When atomic I adsorbed on Ni/Si-terminated NiSi(111) is calculated with RPBE//rev-vdW-DF2 (remark: the same calculation in rev-vdW-DF2 missed its lab check), the adsorption energy (negative if bound) is -2.33 eV and the formation energy (against HI(g) and H2(g)) is -1.30 eV.
We ran r²SCAN (VASP) on scandium substituting for silicon at a double Shockley-type stacking fault on (0001), (6,2) in Zhdanov notation, in silicon carbide (#186) (polytype 4H, Zhdanov numbers along the outward normal of the Si face, net charge -1) (remark: not checked against measurements; uncertain by about 0.01 eV from the potential step across the fault) and found that its segregation energy (on the site nearest the fault plane, negative if bound, from the bulk's cubic site, from the side of the polar fault on which the guest's energy is lower) is 0.421 eV and its segregation energy (on the lowest site near the fault, negative if bound, from the bulk's cubic site, from the side of the polar fault on which the guest's energy is lower) is 0.268 eV.
We ran r²SCAN + Boltzmann transport with a constant mean free path on Rh₉Si₅Y₄ (#166) (geometry optimized at the r²SCAN level) (remark: not checked against measurements) and found that its transverse orbital magnetoresistance Δρ/ρ (averaged over three axes, with field times mean free path at 100 T nm) is 4.0 %, its transverse orbital magnetoresistance Δρ/ρ (averaged over three axes, with field times mean free path at 1000 T nm) is 78 %, its longitudinal orbital magnetoresistance Δρ/ρ (averaged over three axes, with field times mean free path at 100 T nm) is 1.7 % and its longitudinal orbital magnetoresistance Δρ/ρ (averaged over three axes, with field times mean free path at 1000 T nm) is 33 %.
We ran ωB97M-V//PBE0-D3(BJ) on the gas-phase reaction InH2(tBu) → InH2 + tBu (remark: not checked against measurements) and found that its bond dissociation enthalpy at 298 K is 217.6 kJ/mol, its Gibbs energy of reaction at 298 K and 1 bar is 169 kJ/mol, its Gibbs energy of reaction at 500 K and 1 bar is 135 kJ/mol and its Gibbs energy of reaction at 700 K and 1 bar is 103 kJ/mol.
When Ga-doped wurtzite Al₀.₆₇Sc₀.₃₃N with Ga on 16.7% of cation sites (film orientation (0001), +1% biaxial strain, single quasi-random Al₂₄Sc₁₆Ga₈N₄₈ supercell, mono-domain) is calculated with r²SCAN+rVV10 (remark: not checked against measurements), the piezoelectric constant e33 is 2.71 C/m², the piezoelectric constant e31 is -0.68 C/m², the piezoelectric constant e15 is -0.19 C/m² and the piezoelectric constant e31,f of a clamped film is -2.49 C/m².
We ran DFT (r2SCAN) on interstitial H (charge 0; with a neutral H atom or a hole on O) in non-crystalline Ga-Zn oxide of metal composition Ga:Zn = 1:1 (remark: not checked against measurements; a learned potential made the glass; such forms are almost never the stable ones; some sites aren't minima in HSE06; some sites ionize in HSE06) and found that its standard deviation of the whole ESR pattern from In, Ga and H hyperfine splittings (mean over 8 sites) is 14.5 mT, its standard deviation of the whole ESR pattern from In, Ga and H hyperfine splittings (lowest of 8 sites) is 12.5 mT, its standard deviation of the whole ESR pattern from In, Ga and H hyperfine splittings (highest of 8 sites) is 19.4 mT and its scatter (1σ) of the standard deviation of the whole ESR pattern from In, Ga and H hyperfine splittings (over 8 sites) is 2.3 mT.
When Br⁻ formation from gaseous ZrCl₃Br by electron-induced ion-pair dissociation, leaving ZrCl₃⁺ is calculated with r²SCAN-D4//ωB97X-D3(BJ) (remark: not checked against measurements), the thermochemical threshold energy at 0 K is 8.74 eV.
When the dissociation of SiCl₃(NH₂) into SiCl₂(NH₂) and Cl in the gas phase is calculated with ωB97M-V//ωB97X-D3(BJ) (remark: not checked against measurements), the bond dissociation energy at 0 K is 4.83 eV.
We ran B2GP-PLYP-D3(BJ)//ωB97X-D3(BJ) on the gas-phase dissociative electron attachment e⁻ + Sc(OMe) → Sc + OCH3⁻ (remark: not checked against measurements; spin-contaminated) and found that its thermochemical threshold energy at 0 K is 3.02 eV.
When a threefold-coordinated Ga atom with one dangling bond and three N neighbours, near the interface between Al₂O₃ and Al₀.₂₅Ga₀.₇₅N(0001) (0.9 Å into the Al0.25Ga0.75N from interface 1, the Ga face, (0001), of Al0.25Ga0.75N against Al2O3, total charge 0, reaction: Ga-H + HF → Ga-F + H2) is calculated with r²SCAN + harmonic transition-state theory (remark: one path at one site in one model; an end point may not be fully relaxed; the products have a lower arrangement; only H's modes are counted, with one too many at the saddle; no tunnelling; not checked against measurements), the kinetic isotope effect on the reverse rate, hydrogen over deuterium (at 125 °C) is 1.2 and the kinetic isotope effect on the reverse rate, hydrogen over deuterium (at 400 °C) is 1.2.
We ran ωB97M-V without VV10//ωB97X-D3(BJ) on gaseous In(O)H (name: hydridooxoindium) (remark: not checked against measurements) and found that its mean static electronic polarizability is 5.91 Å³.
We ran r²SCAN+rVV10 on one Cr atom on unsupported monolayer 1H-MoS₂ with a 21.8° tilt boundary of pentagon-heptagon pairs, S-S bonded (at its adsorption site) and found that its Bader charge of Cr is 1.05 e, its Hirshfeld moment of Cr is 3.05 μB, its net spin moment is 2 μB, its shortest Cr-S distance is 2.21 Å and its shortest Cr-Mo distance is 2.77 Å.
When a Zn atom (neighbours O at 1.96, 2.00, 2.06 and 2.22 Å; H at 1.74 Å; nearest metal In at 2.86 Å; 1.74 Å from the defect) at an O vacancy holding one H (charge -1; as H on metal; the missing O was bonded to 2 Ga and 1 Zn; nearest metals Zn at 1.4 Å, Ga at 1.4 Å, Ga at 2.0 Å, Zn at 3.4 Å and Zn at 3.7 Å) in a-InGaZnO₄ model prepared by cooling at 3 K/ps is calculated with HSE06 on r²SCAN geometries (remark: such values missed their lab check; a learned potential made the glass; it may ionize in a larger cell; metals trap two of the electrons, and in HSE06 such forms are almost never as stable as charge +1), the quadrupole coupling C_Q of ⁶⁷Zn is 32.8 MHz and the field-gradient asymmetry η is 0.15.
When monoclinic (P21/c) Hf0.5Zr0.5O2 with Si on 3.12% of the cation sites (stress-free, one quasi-random Zr16Hf15SiO64 cell) is calculated with DFT-PBEsol (remark: not checked against measurements), the mean optical permittivity is 5.09.
When the gas-phase ligand-exchange reaction ZrF₄ + AlI₃ → ZrF₃I + AlFI₂ is calculated with ωB97X-D3(BJ), the reaction entropy at 298 K and 1 bar is 23.3 J/(mol K) and the zero-point contribution to the reaction enthalpy is 0.8 kJ/mol.
We ran DFT (r2SCAN) on Au at the Cu/TiN coincidence phase boundary with (111) planes facing each other and N-terminated TiN (on the most loosely packed Cu site, 0.66 nm²/solute, 4:3 matched surface cells, rotated 30°, TiN strained by -2.4%/-2.4%) (remark: not checked against measurements; an idealized interface, with no sites tried inside the TiN) and found that its segregation energy from a substitutional site in bulk Cu (negative if bound) is 0.01 eV.
When the gas-phase reaction WCl5(NEt2) → WCl5 + NEt2 is calculated with ωB97M(2)//PBE0-D3(BJ) (remark: not checked against measurements; spin-orbit coupling is treated only roughly), the bond dissociation enthalpy at 298 K is 222.4 kJ/mol.
When the reaction MoOF5* + H2 → MoHF5(OH)* on amorphous Al2O3 with 7.2 OH per nm², carrying the product of MoF6 → MoF5* + F* (with one of the surface's O pulled off it and onto the Mo in the product's settled form, so that the unit has no bond to the surface) (1.11 nm² cell, gas at 10 Pa) is calculated with transition-state theory on HSE06-D3(BJ)//r²SCAN+rVV10 (remark: not checked against measurements; one patch of a glass that a learned potential made; the precursor's own reaction is doubtful; the product can fall back, so it assumes a further step that takes 1 s; the slab has a lower form; with estimated vibrations), the log10 of the net rate per site in s⁻¹, ignoring competing reactions (150 °C) is -26.9, the log10 of the net rate per site in s⁻¹, ignoring competing reactions (250 °C) is -24.0, the log10 of the net rate per site in s⁻¹, ignoring competing reactions (350 °C) is -22.1 and the log10 of the net rate per site in s⁻¹, ignoring competing reactions (450 °C) is -20.6.
We ran RPBE on rescaled PBEsol geometries on atomic Se_ads on the (111) face of copper (#225) ((557) vicinal, no reconstruction, ⟨110⟩/{100} steps, terrace width 12.4 Å, Se at step sites 7.6 Å apart along the edge, coordination: 2 Cu_edge + 2 Cu_foot + 1 Cu_terrace) (remark: not checked against measurements) and found that its energy relative to its best terrace site is -0.37 eV.
When interstitial O in amorphous In-Ga-Zn-O with an In:Ga:Zn atomic ratio of 1:3:2 (at a site where it rests at charge 0 as a peroxide ion, with O bonded to Zn at 1.98 Å, Zn at 2.07 Å, and O bonded to Ga at 1.85 Å, Ga at 2.13 Å) is calculated with HSE06 (relaxed in HSE06) (remark: a learned potential made the glass; not checked against measurements, and a related check on crystals missed; the RPA puts such levels lower in energy; one site in one model; includes a lasting rearrangement of the glass), the transition level below conduction band (0/-2) is 1.18 eV.
We ran rev-vdW-DF2 on 2,2,6,6-tetramethyl-3,5-heptanedione (enol) adsorbed on Ru(0001), with a quarter layer of O in hcp hollows (2×2) (not dissociated, surface concentration 0.57E14 cm-2) and found that its shortest bond from adsorbate H to surface Ru is 2.07 Å.
When the second intermediate in the aqueous cleavage of the Si-O bond of Si(OH)2F-OSi(OH)3 (a cluster model of SiO2) by water (3 further explicit waters, in pure water, associative path; at this point: adduct) is calculated with ωB97M-V/SMD//B3LYP-D4, the Si-O Wiberg bond order (bond to the leaving group) is 0.56, the intrinsic atomic orbital charge on the central Si is 1.92 e and the intrinsic atomic orbital charge on the leaving O is -1.04 e.
We ran DFT-PBEsol on the band of the N-C stretch of CH2 bonded to C and N (mixed with the N-C stretch of CH3 bonded to N; skeletal bend at Hf bonded to five N; 2 modes per cell) at the reacting site after the step N-H* + Hf(NEtMe)4 → N-Hf(NEtMe)3* + HNEtMe on NH₂-terminated α-cristobalite SiO₂(101) (4.9 NH₂/nm²) (slab model with a cell area of 1.6 nm²) (remark: such values missed their lab check in r2SCAN+rVV10; one of several forms of this termination; the product may have lower forms) and found that its harmonic wavenumber (intensity-weighted mean) is 1163 cm-1.
When an O atom (bonded to 4 In; 2.69 Å from the defect) at an O vacancy holding two H (charge +2; as one H on metal and a hydroxyl; the missing O was bonded to 4 In; nearest metals In at 2.1 Å, In at 2.2 Å, In at 2.7 Å, In at 3.1 Å and In at 3.5 Å) in non-crystalline In-Zn oxide of metal composition In:Zn = 2:1 is calculated with LAK on r²SCAN geometries (remark: such values missed their lab check; a learned potential made the glass), the quadrupole coupling C_Q of ¹⁷O is -1.95 MHz.
When gaseous Ta(NtBu)F3⁺ (doublet, cation of: (tert-butylimido)trifluorotantalum) is calculated with ωB97X-D3(BJ), the zero-point energy is 3.606 eV.
When gaseous W(O)Me2 (name: dimethyloxotungsten) is calculated with ωB97M-V//ωB97X-D3(BJ), the W 5d share of the extra electron's orbital in the relaxed anion is 64 %, the W 6s share of the extra electron's orbital in the relaxed anion is 30 % and the root-mean-square radius of the extra electron's orbital in the relaxed anion is 1.8 Å.
We ran r²SCAN+rVV10 on Al2 cluster adsorbed on monolayer MoS₂ (most stable configuration found, no reaction with the surface) (remark: this method missed its lab check) and found that its binding energy per atom against isolated adatoms (positive if bound) is 0.18 eV, its energy to detach one atom as an isolated adatom is 0.35 eV, its energy per atom relative to the bulk metal is 2.03 eV and its binding energy per atom against free atoms (positive if bound) is 1.71 eV.
We ran a collision-limit estimate on ωB97M-V//PBE0-D3(BJ) on the gas-phase reaction IrH(PF3)4 → Ir(PF3)4 + H (remark: not checked against measurements) and found that its log10 of an upper bound on the high-pressure rate constant in s⁻¹ (200 °C) is -21.0, its log10 of an upper bound on the high-pressure rate constant in s⁻¹ (300 °C) is -14.2 and its log10 of an upper bound on the high-pressure rate constant in s⁻¹ (400 °C) is -9.4.
When the gas-phase reaction SbBr3 + HF → SbFBr2 + HBr is calculated with ωB97M(2)//PBE0-D3(BJ) (remark: not checked against measurements), the reaction enthalpy at 298 K is 25.3 kJ/mol.
We ran B2GP-PLYP-D3(BJ)//ωB97X-D3(BJ) on the gas-phase dissociative electron attachment e⁻ + TiCl3(OEt) → TiCl2(OEt)⁻ + Cl (remark: not checked against measurements) and found that its thermochemical threshold energy at 0 K is 2.96 eV.
When wurtzite ZnO with Cd on 4.17% of the cation sites (stress-free, one quasi-random Zn46Cd2O48 cell, single domain) is calculated with DFT-PBEsol (remark: not checked against measurements), the elastic constant C11 is 198 GPa, the elastic constant C12 is 123 GPa, the elastic constant C13 is 109 GPa, the elastic constant C33 is 211 GPa and the elastic constant C44 is 35 GPa.
We ran hybrid DFT (HSE06) on a regular Si-N bond near the interface of Si3N4 on the polar faces of GaN (1.1 Å into the amorphous Si3N4 from interface 2, the N face, (000-1), of GaN against Si3N4, total charge 0, reaction: Si-N + H2O → Si-OH + H-N) (remark: one path at one site in one model; the bonds that change differ from those named; an end point may not be fully relaxed; may include a change elsewhere in the stack; the path dips below its end; not checked against measurements) and found that its reaction energy (final less initial state) is -0.18 eV.